| Compound | Symmetry | System | Theory | Result |
|---|---|---|---|---|
| ordered Cs0.5K0.5HS | Pm | - | GW (G₀W₀@HSE06) | calculated band-gap energy 5.78 eV |
| Nb2TiMo2 | I4/mmm | - | PBEsol | volume per atom 16.3 Å³/atom |
| orthorhombic Cu3Ge | - | (001) plane strained biaxially by +1.5% | HSE06 | calculated band-gap energy 0.00 eV |
| Ba2AuSb | Fm-3m | +4.5% biaxial strain in the (001) plane | rSCAN | strain energy 32.81 meV atom⁻¹; mean in-plane stress σ∥ (positive = tensile) 3.134 GPa |